{"formula": "amorphous InGaZnO4 surface with an OH density of 6.9 nm⁻²", "case": "tetrakis(dimethylamido)hafnium adsorbed on a full inhibitor layer of butanethiol (bound by BuSH + OH* → C4H9S* + H2O; 5.2 per nm²), 1.16 nm² cell, gas at 10 Pa", "xc": "transition-state theory on optB88-vdW//r2SCAN+rVV10", "remark": "not checked against measurements; one patch of a glass that a learned potential made; the slab has a lower form; with estimated vibrations", "log10 of the equilibrium fractional coverage by the intact molecule at 250 °C, ignoring reactions": -6.2}
{"formula": "bare α-quartz SiO2(0001), closed by siloxane bridges", "case": "band of the antisymmetric Si-O stretch of O bonded to Hf and two Si (the higher in wavenumber of 2 such; one mode per cell) at the reacting site after the step HfCl4 → HfCl3* + Cl*, 1.4 nm² cell", "xc": "GGA-PBEsol", "remark": "not checked against measurements; the product may have lower forms; rough, from few k-points", "sum of the two in-plane components of the infrared intensity per cell [km/mol]": 410}